DFT results

r²SCAN+U gives Mo2 O6 Sc1 (P2_1, no. 4) a formation energy of -2.53 eV/atom.
r²SCAN gives MgCu4Sn-type YMgNi4 a formation energy of -0.34 eV/atom.
r²SCAN+rVV10 predicts that Ge2 Na2 S5 (Cmcm, no. 63) has a formation energy of -0.81 eV/atom.
r²SCAN+rVV10 gives HfAsH (P-6m2) a formation energy of -1.01 eV/atom.